Simulation summary

Calculations on Au₈Sn (I4/mmm) with PET-OMat-S (machine-learned potential) yield a G_Hill of 6.22 GPa, a Hill-averaged Young's modulus of 18.32 GPa, an elastic stiffness coefficient c11 of 133.4 GPa, an elastic stiffness coefficient c12 of 107.8 GPa, an elastic stiffness coefficient c13 of 110.1 GPa and an elastic stiffness coefficient c33 of 124.2 GPa.

With PET-OMat-S (machine-learned potential), we obtain for H₈SeSr₈Te₃ (C2/m) a G_Hill of 18.29 GPa, a Hill-averaged Young's modulus of 46.81 GPa, a highest zone-center phonon frequency of the computed cell of 948.9 cm^-1, a Sr₂TeH₂–Sr₂SeH₂ mixing energy (I4/mmm endmembers as reference) of 5.710 meV per atom, a ν (Hill average) of 0.279 and an aggregate compressional wave velocity VP of 3.699 km/s.

With PET-OMat-S (machine-learned potential), we obtain for Co₅Ir₇ (Cmmm) a G_Hill of 155.1 GPa, a Hill-averaged Young's modulus of 379.4 GPa, a highest zone-center phonon frequency of the computed cell of 231.3 cm^-1, a ν (Hill average) of 0.223, an aggregate compressional wave velocity VP of 4.997 km/s and a S-wave velocity of the polycrystalline material of 2.984 km/s.

With PET-OMAD-S (machine-learned potential), we obtain for Rb2KCu3As2 (R-3m) a G_Hill of 6.34 GPa, a Hill-averaged Young's modulus of 17.39 GPa, an elastic stiffness coefficient c11 of 33.24 GPa, an elastic stiffness coefficient c12 of 13.57 GPa, an elastic stiffness coefficient c13 of 17.17 GPa and an elastic stiffness coefficient c33 of 46.06 GPa.

Calculations on MgSe₂Zn (Pmc2₁) with PET-MAD-S 1.6 (machine-learned potential) yield a G_Hill of 21.71 GPa, a Hill-averaged Young's modulus of 57.36 GPa, a ν (Hill average) of 0.321, an aggregate compressional wave velocity VP of 4.435 km/s, a S-wave velocity of the polycrystalline material of 2.276 km/s and a θD from elastic constants of 261.2 K.

Calculations on InPbPd (Ima2) with MACE-MPA-0 (machine-learned potential) yield a G_Hill of 19.82 GPa, a Hill-averaged Young's modulus of 53.86 GPa, a highest zone-center phonon frequency of the computed cell of 150.9 cm^-1, a PdIn₂–PdPb₂ mixing energy (I4/mcm endmembers as reference) of 11.46 meV per atom, a ν (Hill average) of 0.358 and an aggregate compressional wave velocity VP of 2.924 km/s.

With SevenNet-0 (machine-learned potential), we obtain for BeCd2Hg2S5 (P1) a G_Hill of 18.54 GPa, a Hill-averaged Young's modulus of 49.94 GPa, a highest zone-center phonon frequency of the computed cell of 472.6 cm^-1, a BeCd₄S₅–BeHg₄S₅ mixing energy (I-4 endmembers as reference) of 6.197 meV per atom, a ν (Hill average) of 0.347 and an aggregate compressional wave velocity VP of 3.753 km/s.

Calculations on Au₈CuTi (C2/m) with MACE-MPA-0 (machine-learned potential) yield a G_Hill of 25.99 GPa, a Hill-averaged Young's modulus of 73.32 GPa, a highest zone-center phonon frequency of the computed cell of 177.3 cm^-1, a TiAu₉–TiCu₉ mixing energy (C2/m endmembers as reference) of -14.84 meV per atom, a ν (Hill average) of 0.410 and an aggregate compressional wave velocity VP of 3.249 km/s.

Calculations on BiGe₂Na₂SbTe₆ (Cm) with PET-MAD-S 1.6 (machine-learned potential) yield a G_Hill of 19.68 GPa, a Hill-averaged Young's modulus of 49.00 GPa, a highest zone-center phonon frequency of the computed cell of 166.6 cm^-1, a NaGeBiTe₃–NaGeSbTe₃ mixing energy (P3m1 endmembers as reference) of 0.181 meV per atom, a ν (Hill average) of 0.245 and an aggregate compressional wave velocity VP of 3.163 km/s.

Calculations on In₄Ni₁₅Sn (P4/mmm) with MACE-MPA-0 (machine-learned potential) yield a G_Hill of 71.75 GPa, a Hill-averaged Young's modulus of 186.6 GPa, an elastic stiffness coefficient c11 of 216.9 GPa, an elastic stiffness coefficient c12 of 125.4 GPa, an elastic stiffness coefficient c13 of 124.6 GPa and an elastic stiffness coefficient c33 of 215.3 GPa.

Calculations on BInNiRh₂ (P4/mmm) with r²SCAN yield a G_Hill of 89.06 GPa, a Hill-averaged Young's modulus of 233.3 GPa, an elastic stiffness coefficient c11 of 387.9 GPa, an elastic stiffness coefficient c12 of 127.8 GPa, an elastic stiffness coefficient c13 of 116.9 GPa and an elastic stiffness coefficient c33 of 346.3 GPa.

With r²SCAN, we obtain for K₂MgSSe₃Zr (Pm) a G_Hill of 26.70 GPa, a Hill-averaged Young's modulus of 66.72 GPa, a K₂MgZrS₄–K₂MgZrSe₄ mixing energy (P2/m endmembers as reference) of 1.396 meV per atom, a ν (Hill average) of 0.249, an aggregate compressional wave velocity VP of 4.603 km/s and a S-wave velocity of the polycrystalline material of 2.660 km/s.